Computed values

At the MACE-MPA-0 (machine-learned potential) level, tetragonal ordered Sn0.25Ge0.5Si0.25Te2 (#81) shows an energy of formation of -0.05 eV per atom.
According to PET-OMat-S (machine-learned potential), tetragonal Zr4NiGa (#124) has a volume of 19.4 Å³ per atom.
According to SOGGA11, orthorhombic Li6Cu2In (#71) has a density of states within about 0.2 eV of the Fermi level of 0.406 states/eV per atom.
According to PBEsol, IrAsTe (Pmn21) has a volume of 20.4 Å³ per atom.
According to WC, A15 trimolybdenum silicide (ε_[001] = -4.5%, uniaxial) (remark: doubtful) has a density of states within about 0.2 eV of the Fermi level of 0.501 states/eV per atom.
According to mBEEF, Ag3In (I4/mmm) (+1.6% uniaxial strain along [001]) has a density of states within about 0.2 eV of the Fermi level of 0.290 states/eV per atom, a mean Fermi velocity of 12.76 10⁵ m/s, an energy relative to the unstrained cell of 0.622 meV/atom and a uniaxial stress, positive in tension of 0.510 GPa.
At the r2SCAN level, chalcopyrite AGS (under biaxial strain of +0.8% in the (100) plane) shows a mean electron mass of 0.18 electron masses.
According to r2SCAN, orthorhombic Cu2ZnTiS2Se2 (#39) has a density of states within about 0.4 eV of the Fermi level of 0.427 states/eV per atom and an energy relative to the Fmm2 order of 69.61 meV/atom.
At the r2SCAN+rVV10 level, monoclinic C2ZnN2S2 (#12) (at 0.5 GPa) shows a volume of 16.0 Å³ per atom.
According to MS2, trigonal InMnGaF6 (#149) has a computed band gap of 2.32 eV.
According to HISS, triclinic C2H7N3O2 (#2) has a computed band gap of 5.67 eV.
At the LAK level, orthorhombic TiTaRe2Mo2 (#44) (at 5 GPa) shows a density of states within about 0.2 eV of the Fermi level of 0.971 states/eV per atom.
According to MACE-MPA-0 (machine-learned potential), GaAl4Sb5 (I-4m2) has a shear modulus (Hill average) of 25.35 GPa, a Young's modulus (Hill average) of 65.56 GPa, an elastic constant C11 of 92.41 GPa, an elastic constant C12 of 24.80 GPa, an elastic constant C13 of 41.57 GPa and an elastic constant C33 of 74.81 GPa.
At the r2SCAN level, HgAlInS2Te2 (C2) shows an energy of formation of -0.60 eV per atom.
According to HSE06, Hf3Al (Pm-3n) (on the lattice of Nb3Al) has a Poisson's ratio (Hill average) of 0.326, a longitudinal speed of sound in a polycrystal of 4.792 km/s, a transverse speed of sound in a polycrystal of 2.437 km/s and an elastic Debye temperature of 314.8 K.
According to WC, trigonal NaCaLuF6 (#143) (remark: doubtful) has a hole mass (harmonic mean over directions) of 6.648 m_e.
According to PET-OMAD-S (machine-learned potential), hexagonal CaZnGe (#194) has an elastic constant C44 of 37.24 GPa, a Poisson's ratio (Hill average) of 0.189, a longitudinal speed of sound in a polycrystal of 4.790 km/s, a transverse speed of sound in a polycrystal of 2.966 km/s and an elastic Debye temperature of 353.3 K.
At the r2SCAN level, tetragonal SrLaGaO4 (strontium lanthanum gallate) (#107) (at the lattice parameters of SrLaAlO4) shows a mean distance to the nearest neighbour of 2.089 Å and a mean distance from the Ga site to its 6 nearest neighbours of 1.958 Å.
According to rMS-RPBEl, tetragonal AuNi2In2 (#107) (remark: doubtful: it includes the strain energy of another functional's geometry) has an energy of formation of 0.05 eV per atom.
According to PET-OMat-S (machine-learned potential), tetragonal Zr3B2 (#127) has a shear modulus (Hill average) of 63.68 GPa, a Young's modulus (Hill average) of 165.2 GPa, an elastic constant C11 of 232.0 GPa, an elastic constant C12 of 95.42 GPa, an elastic constant C13 of 95.47 GPa and an elastic constant C33 of 191.3 GPa.
At the PBEsol level, URuB4 (Cmmm) shows a volume of 9.8 Å³ per atom.
According to LDA, W4AgRhAl6 (P-3m1) has a density of states within about 0.4 eV of the Fermi level of 0.374 states/eV per atom.
According to WC, cubic CrNi3S4 (#215) has a density of states within about 0.2 eV of the Fermi level of 1.093 states/eV per atom.
At the HISS level, rhombohedral Nb3Co2Mo2 (#166) shows a net moment of 0.48 μB per atom.